{"formula": "Zr4SiC", "sg": "Imma", "xc": "PBEsol", "maximum distance from Si to its first-shell neighbors [Å]": 2.578}
{"formula": "SnGe3Si2N8", "sg": "Pm", "case": "uniaxial strain ε = -1.5% along [100]", "xc": "PBEsol", "maximum distance from Si to its first-shell neighbors [Å]": 1.806, "average lateral strain [%]": 0.356}
{"formula": "CoNi3Si4", "sg": "Pmc2_1", "case": "+2.4% biaxial strain parallel to (001)", "xc": "PBE", "maximum distance from Si to its first-shell neighbors [Å]": 2.662, "strain component in the direction normal to (001) [%]": -2.259}
{"formula": "SiGe", "sg": "Imm2", "case": "-0.5% biaxial strain parallel to (010)", "xc": "PBEsol", "maximum distance from Si to its first-shell neighbors [Å]": 2.399, "strain component in the direction normal to (010) [%]": 0.245}
{"formula": "PbSi3C2Ge2", "sg": "Pm", "case": "uniaxial strain ε = +1% along [001]", "xc": "PBE", "maximum distance from Si to its first-shell neighbors [Å]": 3.207}
{"formula": "SnGeSiN4", "sg": "Pm", "case": "-0.5% biaxial strain parallel to (100)", "xc": "PBE", "maximum distance from Si to its first-shell neighbors [Å]": 1.832, "strain component in the direction normal to (100) [%]": 0.391}
{"formula": "ZrSi2O6", "sg": "C222", "xc": "PBEsol", "maximum distance from Si to its first-shell neighbors [Å]": 1.627}
{"formula": "CdZnSi", "sg": "P-6m2", "case": "at 4 GPa", "xc": "PBE", "remark": "doubtful", "maximum distance from Si to its first-shell neighbors [Å]": 2.489}
{"formula": "GeSiN2O", "sg": "P2_1", "case": "+1.5% biaxial strain parallel to (010)", "xc": "PBEsol", "maximum distance from Si to its first-shell neighbors [Å]": 1.745, "strain component in the direction normal to (010) [%]": -0.352}
{"formula": "HfNiSi2", "sg": "Pmma", "case": "at 3 GPa", "xc": "PBE", "maximum distance from Si to its first-shell neighbors [Å]": 2.750, "change in cell volume [%]": -2.124}
{"formula": "α-Mg2SiO4", "case": "uniaxial strain ε = +0.8% along [100]", "xc": "r²SCAN", "maximum distance from Si to its first-shell neighbors [Å]": 1.660, "average lateral strain [%]": -0.163}
{"formula": "Ge3Si3N8", "sg": "C2", "case": "-2% biaxial strain parallel to (100)", "xc": "PBEsol", "maximum distance from Si to its first-shell neighbors [Å]": 1.755, "strain component in the direction normal to (100) [%]": 2.335}
{"formula": "Sc3Fe2Si3", "sg": "Cmcm", "xc": "LDA", "maximum distance from Si to its first-shell neighbors [Å]": 3.019}
{"formula": "GeSnSi4N8", "sg": "P1", "xc": "PBEsol", "maximum distance from Si to its first-shell neighbors [Å]": 1.813}
{"formula": "GeSi2", "sg": "C2/m", "case": "uniaxial strain ε = +3.6% along [100]", "xc": "PBEsol", "maximum distance from Si to its first-shell neighbors [Å]": 2.424, "average lateral strain [%]": -0.619}
{"formula": "W2MoSi6", "sg": "C222", "case": "+0.5% biaxial strain in the (001) plane", "xc": "PBE", "maximum distance from Si to its first-shell neighbors [Å]": 2.712, "strain component in the direction normal to (001) [%]": -0.326}
{"formula": "Cd2Si2P3I3", "sg": "Cm", "case": "under 1 GPa pressure", "xc": "rev-vdW-DF2", "maximum distance from Si to its first-shell neighbors [Å]": 2.642, "change in cell volume [%]": -3.621}
{"formula": "Ni4GeSi", "sg": "Pmc2_1", "xc": "PBEsol", "maximum distance from Si to its first-shell neighbors [Å]": 2.722}
{"formula": "Ti2CoPtSi2", "sg": "P2_1/m", "case": "uniaxial strain ε = +3.6% along [100]", "xc": "PBEsol", "maximum distance from Si to its first-shell neighbors [Å]": 2.740, "average lateral strain [%]": -0.983}
{"formula": "GeSi5N8", "sg": "Pm", "case": "-0.8% uniaxial strain along [100]", "xc": "PBE", "maximum distance from Si to its first-shell neighbors [Å]": 1.768, "average lateral strain [%]": 0.219}
{"formula": "SiSn", "sg": "Cm", "case": "-1.5% biaxial strain parallel to (001)", "xc": "r²SCAN", "maximum distance from Si to its first-shell neighbors [Å]": 2.606, "strain component in the direction normal to (001) [%]": 1.018}
{"formula": "ZrTi3Si4", "sg": "Pm", "case": "-1.2% biaxial strain parallel to (100)", "xc": "PBE", "maximum distance from Si to its first-shell neighbors [Å]": 2.862, "strain component in the direction normal to (100) [%]": 0.638}
{"formula": "Hf2Ni2GeSi3", "sg": "Pm", "case": "uniaxial strain ε = +1% along [100]", "xc": "PBE", "maximum distance from Si to its first-shell neighbors [Å]": 2.365, "average lateral strain [%]": -0.402}
{"formula": "Co4NiSi10", "sg": "Immm", "case": "at 8 GPa", "xc": "r²SCAN", "maximum distance from Si to its first-shell neighbors [Å]": 2.648, "change in cell volume [%]": -3.693}